DFT results

Formula, System, Theory, Remark, Initial-state O 1s binding-energy shift (relative to its element's mean in the defect-free film) [eV], Initial-state O 1s binding-energy shift (relative to the same atom without the defect) [eV]
a-InGaZnO4, "O atom (bonded to 1 Ga and 2 Zn; to 2 Ga and 1 Zn without the defect; 2.40 Å from the defect) at an O vacancy (charge +2; the missing O was bonded to 1 In, 1 Ga and 2 Zn; nearest metals Zn at 2.2 Å, Zn at 2.4 Å, In at 2.4 Å, Ga at 3.0 Å and In at 3.6 Å)", r2SCAN, "not checked against measurements; a learned potential made the glass; includes a lasting rearrangement of the glass; without the cell's charged background, about 0.2 eV higher per unit of positive charge; with the core hole its sign may differ", -0.64, -0.61